{"compound": "Zr4CuSe4S4", "space_group": "F-43m", "system": "(001) surface, 5.2 Å film", "method": "r2SCAN+SOC", "calculated band-gap energy [eV]": 0.00}
{"compound": "RuIr7", "space_group": "Fm-3m, cubic", "system": "substitutional Mn impurity at the Ir site (next to 12 Ir), 1 in 28", "method": "r2SCAN meta-GGA", "unit cell dimension a [Å]": 7.668, "average bond length at the dopant site (12 nearest neighbors) [Å]": 2.712, "lattice volume change on a per-atom basis [%]": -0.188}
{"compound": "Ba2LaRhO6(110)", "space_group": "Fm-3m, cubic", "system": "6.0 Å film", "method": "r2SCAN+D3(BJ)", "conduction band minimum below the vacuum level [eV]": 3.15}
{"compound": "Li2CaPbCl6", "space_group": "R3, rhombohedral", "system": "neutral Ca-on-Li antisite defect (site 2 of 2), 30-atom cell", "method": "HSE06 hybrid DFT", "calculated widest gap in the density of states around E_F [eV]": 3.583, "calculated energy gap between occupied and unoccupied states [eV]": 1.399, "net μ_spin per cell [μ_B]": 1, "maximum local spin moment [μ_B]": 0.360}
{"compound": "NbPtAu(001)", "space_group": "Cmcm, orthorhombic", "system": "11.6 Å film", "method": "r2SCAN meta-GGA", "electron work function [eV]": 4.86}
{"compound": "MgY2Pd3Al4", "space_group": "P-4m2", "system": "Pt substituting for Pd (8-fold site), 1 in 12", "method": "GGA-PBEsol", "electronic density of states near the Fermi level (within about 0.4 eV) [states/eV per atom]": 0.583}
{"compound": "Ti3MoCu2(101)", "space_group": "P4/mmm, tetragonal", "system": "11.8 Å film", "method": "HSE06 hybrid DFT", "calculated band-gap energy [eV]": 0.00}
{"compound": "HfTa3SiGe", "space_group": "C2, monoclinic", "method": "SevenNet-0 (machine-learned potential)", "formation energy referenced to the Fmm2 phases of HfTa3Si2 and HfTa3Ge2 [meV/atom]": 10.43}
{"compound": "Zn7SSe6", "space_group": "Imm2, orthorhombic", "system": "neutral Zn self-interstitial, 28-atom cell", "method": "HSE06 hybrid DFT", "calculated widest gap in the density of states around E_F [eV]": 1.421, "calculated energy gap between occupied and unoccupied states [eV]": 0.923}
{"compound": "Ga2Al2NP3", "space_group": "P1, triclinic", "system": "neutral vacant Ga site (next to 4 P), 32-atom cell, from the pure elements", "method": "GGA-PBEsol", "ΔE_f [eV]": 3.62}
{"compound": "Pt8Ag(0001)", "space_group": "P-31m, trigonal", "system": "13.6 Å film", "method": "r2SCAN+rVV10", "remark": "doubtful", "electronic density of states near the Fermi level (within about 0.2 eV) [states/eV per atom]": 1.498}
{"compound": "Co2Pd2Ni5(100)", "space_group": "C2/m, monoclinic", "system": "15.4 Å film", "method": "GGA-PBEsol", "calculated band-gap energy [eV]": 0.00}